Calculated properties

| Formula | Space group | Case | Method | Remark | Result |
|---|---|---|---|---|---|
| ruthenium monosilicide | Pm-3m, no. 221 | Ir impurity, rich limits set by the pure elements or spontaneous vacancies, ignoring other compounds | r²SCAN | not checked against measurements | Ru-rich equilibrium activation enthalpy of interstitial diffusion, with its most stable site as the zero of energy 8.79 eV; Si-rich equilibrium activation enthalpy of interstitial diffusion, with its most stable site as the zero of energy 9.05 eV |
| 4H-silicon carbide | P63mc, no. 186 | S–H defect pair (S_C–H_i), on the quasi-cubic site of C, net spin 0 μB at charge +3 and 1 μB at charge +2 | DD-r2SCAN | a lower electronic state was found; it has rearranged away from the named sites; one charge is never the lowest (negative U); the pair isn't bound at some charges; one vibration describes it poorly; from an extrapolated curve; such values missed their lab check | Huang–Rhys factor in charge state +2, starting from the geometry of charge state +3 14 |
| NiCl2(10-14) | - | ligand transfer Cl* + Ga(CH3)3 → CH3* + GaCl(CH3)2, which hands CH3 to a top Ni atom (originally bonded to 5 Cl), 1.44 nm² cell | RPBE//r2SCAN+rVV10 | not checked against measurements; its electronic state is in doubt; the product has a lower form | energy of the separated products relative to the separated reactants 0.31 eV; desorption energy of the volatile product -0.54 eV |
| β-Si3N4(0001) at a coverage of 6.0 F nm⁻² plus 6.0 NH nm⁻² | - | ligand transfer F* + Hacac → acac* + HF, which hands acac to a top Si atom (originally bonded to 3 N and 1 F), 1.50 nm² cell | transition-state theory on ωB97M-V//r2SCAN+rVV10 with a CCSD(T) cluster correction | r2SCAN+rVV10 missed its lab check on barriers | log10(k/s⁻¹) from the adsorbed state at 150 °C -12.7; log10(k/s⁻¹) from the adsorbed state at 250 °C -7.8; log10(k/s⁻¹) from the adsorbed state at 350 °C -4.5 |
| single Co adatom on monolayer h-BN under 1.5% of biaxial tension | - | - | r2SCAN+rVV10 | - | minimum adatom–B distance in the ground-state adsorption geometry 2.33 angstrom; adatom height at the lowest-energy site, relative to the outermost atom of the clean surface 1.80 angstrom; q_Bader at the most stable adsorption site 0.13 e; Hirshfeld spin moment (absolute value) of the adsorbed atom at its global-minimum adsorption site 2.78 Bohr magnetons |
| bare Cu2O(111) surface | - | Cl atom (in C3H7Cl2Si; bonded to Si) of reacted Si(nPr)Cl3 (split into C3H7Cl2Si (on Cu and O) and Cl (on Cu)), coverage 0.81 per nm² | PBEsol ΔSCF on r2SCAN+rVV10 geometries | not checked against measurements; another termination may be more stable; the surface is metastable, as it has a lower form; includes a rearrangement of the slab; other products may be lower | shift in Cl 2p3/2 binding energy relative to Cl bonded to Si in Si(nPr)Cl3 gas -0.85 eV |
| glassy Y2O3 | - | reaction Y-O + HBr → Y-Br + H-O of one molecule with one Y-O bond, at one 2.2 Å bond picked for a low transition state, with the attacked Y bonded to 6 O, and the leaving O to 4 Y at angles of 92°, 113° and 136° to the bond | r2SCAN+rVV10 | this method missed its lab check on reaction energies; a learned potential made the glass; other bonds change too; the search is unsure in glasses with a metal; the molecule falls apart with no barrier; includes a lasting rearrangement of the glass | reaction energy ΔE referenced to the isolated molecule and the bare glass, negative if favorable -1.37 eV |
| single Y atom on freestanding monolayer 1H-MoSe2 with an O_Se substitutional defect in the upper face | - | - | RPBE on r2SCAN+rVV10 geometries | the same calculation in r2SCAN+rVV10 missed its lab check | binding energy at the most stable site, relative to the free atom (positive = bound) 2.50 eV; ETS − E_free atom for penetration through the sheet -0.13 eV; energy change from an adatom on the pristine sheet to the most stable site -1.11 eV; energy at the through-sheet saddle point with respect to an adatom on the defect-free sheet 1.27 eV |
| indium gallium oxide (amorphous, 1 In per 2 Ga) | - | Ga atom (bonded to 4 O at 1.82 to 1.96 Å), defect-free, quenched sample 8 | LAK on r2SCAN geometries | such values missed their lab check; a learned potential made the glass | ⁷¹Ga QCC (C_Q) 25.2 MHz |
| CHOH adsorbed on Mo(110) precovered with 4.5 N(CH3)2 per nm² | - | 1.12 nm² cell | r2SCAN+rVV10//rev-vdW-DF2 | the same calculation in rev-vdW-DF2 missed its lab check on clean surfaces | formation energy relative to CH4(g), H2O(g) and H2(g) 1.30 eV |
| amorphous In-Ga-Zn oxide (In:Ga:Zn = 2:1:3) | - | In atom (bonded to 5 O; to 6 O without the defect; 2.60 Å from the defect) at an O vacancy holding one H (charge -1; as H on metal; the missing O was bonded to 3 In; nearest metals In at 2.1 Å, In at 2.6 Å, In at 2.6 Å, Ga at 2.6 Å and Ga at 3.1 Å) | r²SCAN | not checked against measurements; a learned potential made the glass; the structure isn't a minimum in HSE06; it may ionize in a larger cell; metals trap two of the electrons, and in HSE06 such forms are almost never as stable as charge +1; without the cell's charged background, about 0.2 eV higher per unit of positive charge; with the core hole its sign may differ | initial-state indium 1s core-electron binding energy minus its mean value in the film without defects -0.01 eV; initial-state In 1s core-level binding energy shift relative to the same atom in the defect-free structure 0.14 eV |
| α-cristobalite SiO2(101) with 4.9 single silanols per nm² | - | C atom (in C10H10LaO3; bonded to H and 2 C; C-C 1.38 to 1.49 Å) of the adsorbed product of the step O-La(C5H5)2* + O3 → O-La(C5H5)(C5H5O3)* (earlier: LaCp3 binds at O-H and loses Cp as CpH), coverage 0.61 per nm² | HSE06 ΔSCF on r2SCAN+rVV10 geometries | its lab check passed, but had no case like this; the product may have lower forms; less sure, as electrons probably drifted into a level that the hole pulls down | BE(C 1s) relative to E_vac of the surface prior to adsorption (single-line experimental calibration) 288.64 eV |
| amorphous multicomponent oxide with In, Ga and Zn cations in a mole ratio of 1:4:1 | - | Zn atom (bonded to 4 O; 3.28 Å from the defect) at interstitial H (charge -1; as H on metal; nearest metals In at 1.8 Å, Ga at 2.2 Å, Ga at 2.5 Å, Ga at 2.7 Å and In at 2.8 Å) | HSE06 on r2SCAN geometries | such values missed their lab check; a learned potential made the glass; usually not the lowest form at this charge; includes a lasting rearrangement of the glass | QCC C_Q for Zn-67 -18.8 MHz |
| titanium monosilicide | Pnma, no. 62 | freestanding [010]-oriented nanowire, 1.02 nm in diameter,, 20 atoms per repeat, as Ti10Si10 | r²SCAN | - | fraction of bulk bonds broken in the ideal cut (bond cutoff 3.08 Å) 25 %; proportion of under-coordinated atoms in the unrelaxed, as-cut geometry 70 % |
| amorphous multicomponent oxide with In, Ga and Zn cations in a mole ratio of 3:1:1 | - | O atom (bonded to 2 In, 1 Ga and 1 Zn; 2.62 Å from the defect) at interstitial H (charge -1; as H on metal; nearest metals Ga at 1.8 Å, In at 1.9 Å, Zn at 3.0 Å, In at 3.4 Å and In at 3.4 Å) | r²SCAN | such values missed their lab check; a learned potential made the glass; usually not the lowest form at this charge | ¹⁷O quadrupole coupling constant (C_Q) 2.11 MHz; electric-field-gradient (EFG) asymmetry η 0.59 |
| gaseous SiOCl | - | name: chlorooxosilicon | G0W0@ωB97X-D3(BJ)//ωB97X-D3(BJ) | not checked against measurements | EB of occupied level 1 (numbered from the HOMO, degenerate levels grouped) 10.4 eV; EB of occupied level 2 (numbered from the HOMO, degenerate levels grouped) 11.7 eV; EB of occupied level 3 (numbered from the HOMO, degenerate levels grouped) 12.1 eV; EB of occupied level 4 (numbered from the HOMO, degenerate levels grouped) 13.3 eV; EB of occupied level 5 (numbered from the HOMO, degenerate levels grouped) 13.6 eV; EB of occupied level 6 (numbered from the HOMO, degenerate levels grouped) 13.7 eV |